Crystal, Symmetry, Method, Calculated band gap [eV]
Cs2CuAuI6, #139, HSE06 hybrid DFT, 1.05